Simulation summary

Task: estimate the HSE06 hybrid DFT result for substitutional titanium on the vanadium site in NiV2S4 (P-1) (on 1 of 10 sublattice sites) (remark: doubtful: the cell isn't fully relaxed).
Answer: substitution energy E_sub -0.9 eV

Task: estimate the rev-vdW-DF2 result for In substituting for Zn (site 2 of 2) in Zn2SnGeO6 (R3) (1 in 8) (remark: doubtful: it includes the strain energy of another functional's geometry).
Answer: substitution energy E_sub 0.8 eV

Task: estimate the r²SCAN+D3(BJ) result for substitutional phosphorus on the selenium site (site 3 of 4) in In8Te3Se4S (P3m1) (on 1 of 12 sublattice sites).
Answer: substitution energy E_sub 1.8 eV

Q: What does optB86b-vdW give for substitutional magnesium on the tin site in Ti4C2GeSn (P-6m2) (on 1 of 4 sublattice sites) (remark: doubtful: it includes the strain energy of another functional's geometry)?
A: The substitution energy E_sub is 0.5 eV.

Q: What does rMS-RPBEl give for Pb substituting for Hf (next to 2 C and 4 N) in Hf3CN2 (P4/mmm) (1 in 24) (remark: doubtful: it includes the strain energy of another functional's geometry)?
A: The substitution energy E_sub is 7.8 eV.

Q: What does DFT (PBEsol) give for Ni substituting for Ag in Au3Ag2In3 (P63/mcm) (1 in 8)?
A: The substitution energy E_sub is 0.5 eV.

Task: estimate the vdW-DF result for substitutional gallium on the zinc site (6-fold site) in Au6Zn8Sn (R-3) (on 1 of 16 sublattice sites) (remark: doubtful: it includes the strain energy of another functional's geometry).
Answer: substitution energy E_sub 0.1 eV

Task: estimate the DFT (PBEsol) result for substitutional phosphorus on the sulfur site (next to 2 La and 4 Y) in La3Y5S8 (R-3m) (on 1 of 16 sublattice sites).
Answer: substitution energy E_sub 0.8 eV